First-principles data

LDA gives an Y_Sc (q = 0) center (site 1 of 2) in rhombohedral YSc2InN4 [R3m] (32-atom host supercell, chemical potentials taken from the elemental phases) (remark: doubtful: it includes the strain energy of another functional's geometry) a formation energy of 0.4 eV.

PBEsol gives a Si_i (q = 0) center in rhombohedral cobalt disilicide [R-3m] ((111) biaxial strain ε = -2.25%, 24-atom cell, Si-rich limit) a formation energy of 2.5 eV.

r²SCAN predicts that a V_Ti (q = 0) center in β-Ti3Au [Pm-3n] (Ti-rich environment, 32 atoms per supercell) has a formation energy of 2.7 eV.

PBEsol predicts that a neutral Ge interstitial in diamond-cubic Ge [Fd-3m] (32-atom cell, from the pure elements) has a formation energy of 3.4 eV.

PBE predicts that a V_Al (q = 0) center in cubic aluminium fluoride [Pm-3m] (Al-rich environment, 32 atoms per supercell) has a formation energy of 17.6 eV.

PET-OMat-S (machine-learned potential) predicts that a Co_Ge (q = 0) center in rhombohedral ordered CoGe0.25Si0.75 [R3] (32-atom host supercell, chemical potentials taken from the elemental phases) has a formation energy of 0.9 eV.

PET-OMat-S (machine-learned potential) predicts that a V_B (q = 0) center in tetragonal dinickel boride [I4/mcm] (Ni-rich environment, 24 atoms per supercell) has a formation energy of 0.2 eV.

LDA gives a Te_Se (q = 0) center in trigonal MoSeTe [P-3m1] (+1.2% biaxial strain in the (0001) plane of the ordered structure, 24-atom supercell, referenced to the pure elements) a formation energy of 0.5 eV.

LDA predicts that a neutral O vacancy (site 3 of 4) in Mg4GeSiO8 [P3m1] (28-atom cell, from the pure elements) (remark: doubtful: it includes the strain energy of another functional's geometry) has a formation energy of 4.6 eV.

r²SCAN predicts that a V_Se (q = 0) center in orthorhombic sodium selenate [Fddd] (28-atom host supercell, chemical potentials taken from the elemental phases) has a formation energy of 10.6 eV.

SevenNet-l3i5 (machine-learned potential) gives a V_Cd (q = 0) center (site 1 of 4) in orthorhombic PdPtCd4Zn2 [Pmm2] (32-atom host supercell, chemical potentials taken from the elemental phases) a formation energy of 0.7 eV.

PBE+D3 predicts that a C_Ge (q = 0) center in trigonal GeSi5C6 [P3m1] (48-atom host supercell, chemical potentials taken from the elemental phases) (remark: doubtful: it includes the strain energy of another functional's geometry) has a formation energy of 2.0 eV.

PBEsol predicts that a V_O (q = 0) center in trigonal cadmium metaarsenate [P-31m] (27-atom host supercell, chemical potentials taken from the elemental phases) has a formation energy of 3.7 eV.

r2SCAN+D3(BJ) gives an Ag_S (q = 0) center (next to 1 Ag and 3 Al) in cubic AgAl5S8 [F-43m] (28-atom host supercell, chemical potentials taken from the elemental phases) (remark: doubtful: it includes the strain energy of another functional's geometry) a formation energy of 4.8 eV.

MACE-MPA-0 (machine-learned potential) predicts that a Ni_i (q = 0) center in trigonal ordered NiP0.5As0.5 [P3m1] (36-atom host supercell, chemical potentials taken from the elemental phases) has a formation energy of 0.4 eV.

r2SCAN+rVV10 gives a Ni_Al (q = 0) center (next to 6 Co and 2 Ni) in orthorhombic Co2Ni3Al5 [Cmmm] (40-atom host supercell, chemical potentials taken from the elemental phases) (remark: doubtful: it includes the strain energy of another functional's geometry) a formation energy of 1.7 eV.

LDA predicts that a N_As (q = 0) center (site 2 of 2) in trigonal In3NAs2 [P3m1] (24-atom host supercell, chemical potentials taken from the elemental phases) has a formation energy of 0.4 eV.

MACE-MPA-0 (machine-learned potential) predicts that a V_S (q = 0) center in tetragonal HfSiS [P4/nmm] (-1% biaxial (001) strain, 24-atom supercell, elemental reference states) has a formation energy of 3.5 eV.

PBE predicts that a neutral Al vacancy (6-fold site) in YSc2Al3N6 [Cm] (24-atom cell, from the pure elements) has a formation energy of 5.2 eV.

PET-OMat-S+D3(BJ) (machine-learned potential) predicts that a neutral P vacancy in AlGa3P4 [P-43m] (32-atom cell, from the pure elements) has a formation energy of 3.4 eV.

PBEsol predicts that a S_Se (q = 0) center (site 1 of 3) in trigonal ordered MoS0.5Se1.5 [P3m1] (24-atom host supercell, chemical potentials taken from the elemental phases) (remark: doubtful: it includes the strain energy of another functional's geometry) has a formation energy of -0.6 eV.

PBEsol gives a V_O (q = 0) center (3-fold site) in orthorhombic hafnia [Pca2_1] (O-rich environment, 24 atoms per supercell) a formation energy of 6.5 eV.

PBEsol gives a Cr_W (q = 0) center in orthorhombic WCr2Si6 [C222] (36-atom host supercell, chemical potentials taken from the elemental phases) a formation energy of -0.3 eV.

SevenNet-l3i5 (machine-learned potential) predicts that a H_i (q = 0) center in ε-dititanium nitride (Ti-rich environment, 24 atoms per supercell) has a formation energy of -0.1 eV.

PBE predicts that a V_N (q = 0) center (site 5 of 6) in monoclinic InGaAl4N6 [Cm] (36-atom host supercell, chemical potentials taken from the elemental phases) has a formation energy of 2.9 eV.

PBE predicts that a V_Sb (q = 0) center (site 1 of 6) in trigonal ordered In0.5Ga0.5Sb [P3m1] (36-atom host supercell, chemical potentials taken from the elemental phases) (remark: doubtful: it includes the strain energy of another functional's geometry) has a formation energy of 1.3 eV.

PBE gives a neutral Ge-on-Si antisite (site 3 of 3) in Ge3Si5 [C2/c] (32-atom cell, Si-rich) a formation energy of 0.0 eV.

SevenNet-0 (machine-learned potential) gives a Sb_Ga (q = 0) center (site 1 of 2) in rhombohedral ordered Ga0.4Al0.6Sb [R3m] (30-atom host supercell, chemical potentials taken from the elemental phases) a formation energy of 0.9 eV.

PBEsol predicts that a V_Te (q = 0) center in a sheet of WSeTe (36-atom host supercell, chemical potentials taken from the elemental phases) (remark: doubtful: it includes the strain energy of another functional's geometry) has a formation energy of 2.3 eV.

PET-OMat-S+D3(BJ) (machine-learned potential) gives a V_Te (q = 0) center in trigonal ordered MoSe1.5Te0.5 [P-3m1] (36-atom host supercell, chemical potentials taken from the elemental phases) a formation energy of 2.5 eV.

PBEsol predicts that a neutral O interstitial in SrAl4O7 [C2/c] (24-atom cell, from the pure elements) has a formation energy of 1.0 eV.

PBE predicts that a V_Ba (q = 0) center (site 2 of 2) in orthorhombic Ba3HfTi2O9 [Pmm2] (30-atom host supercell, chemical potentials taken from the elemental phases) (remark: doubtful) has a formation energy of 8.7 eV.